Computed values

I2 adsorbed on Si-terminated IrSi(011) (axes b < a < c) by detailed balance with unit sticking on rev-vdW-DF2 (remark: this method missed its lab check on binding energies; some starts fell apart, so it may be short-lived) => log10 of the desorption rate constant in s⁻¹ (200 °C) 4.0, log10 of the desorption rate constant in s⁻¹ (300 °C) 5.9, log10 of the desorption rate constant in s⁻¹ (400 °C) 7.3
adsorbed CHF$_3$ on clean RuAl(110), adsorbed as the whole molecule, 1.00 per square nanometre by r2SCAN+rVV10 => shortest bond from adsorbate F to surface Ru 2.72 Å, largest change in C-F bond length on adsorption 0.019 Å, largest change in C-H bond length on adsorption 0.004 Å
Si(OEt)4 adsorbed on amorphous SiO2 with 4.1 OH per nm², adsorbed as the whole molecule, 0.69 per square nanometre by RPBE-D3//r2SCAN+rVV10 (remark: the same calculation in r2SCAN+rVV10 missed its lab check; one small patch, and a learned potential made the glass; the surface is metastable, as it has a lower form) => adsorption energy (negative if bound) -1.46 eV
otherwise bare GaAs(110), reaction CH3* + H* → CH4(g) (recombinative desorption) at two bonded surface atoms (Ga-CH3 and As-H), slab model with a 1.35 nm² lateral cell by transition-state theory on RPBE//r2SCAN+rVV10 (remark: r2SCAN+rVV10 missed its lab check on barriers; a higher saddle may lie on the way) => log10 of the rate constant of crossing the barrier in s⁻¹ (400 °C) 2.4, log10 of the rate constant of crossing the barrier in s⁻¹ (550 °C) 4.3, log10 of the rate constant of crossing the barrier in s⁻¹ (700 °C) 5.7
amorphous Al$_2$O$_3$ with 7.2 F atoms/nm², surface Al atom (bonded to F and 3 O; 1.6 Å below the adsorbate-free surface's top heavy atom) beside intact adsorbed H2S, coverage 0.90 × 10¹⁴ cm⁻² by HSE06 ΔSCF on r2SCAN+rVV10 geometries (remark: its lab check passed, but had no case like this; one small patch, and a learned potential made the glass; the surface is metastable, as it has a lower form; its calibration, in a metal, may not carry over; a bond of the surface opens) => core-level Al 2p3/2 binding energy (from the vacuum level of the adsorbate-free surface, calibrated to one measured line) 81.07 eV
neutral He atom interacting with a neutral N atom in vacuum, b = 0 trajectory on the lowest electronic state found, as a function of relative translational energy by scalar-relativistic PBE0 (remark: not checked against measurements) => distance of closest approach (at 1000 eV) 0.1141 Å, distance of closest approach (at 3000 eV) 0.0506 Å
diamond cubic Si in Fd-3m, interstitial Ti, charge +1, 3 unpaired electrons by PBEsol (partly with r2SCAN force constants) + T-matrix (remark: not checked against measurements; leaves out scattering by the defect's spin or reorientation) => resonant phonon-scattering frequency 6.9 THz
gas-phase dissociative ionization e⁻ + HfCl3(NHMe) → HfCl2(NHMe) + Cl⁺ + 2 e⁻ by B2GP-PLYP-D3(BJ)//ωB97X-D3(BJ) (remark: not checked against measurements) => thermochemical threshold energy at 0 K 18.22 eV